First-principles data

PBEsol, for the best-conducting or the mean polarisation gives purple plague (Al2Au) (Fm-3m) (wavelength: 633, thickness: 10) a lowest plasmon excitation energy (polarization-averaged or polarized along the best-conducting direction) of 2.02 eV.
PBEsol, for the best-conducting or the mean polarisation gives Bi2SrSb (P4/mmm) (wavelength: 633, thickness: 10) a lowest plasmon excitation energy (polarization-averaged or polarized along the best-conducting direction) of 12.92 eV.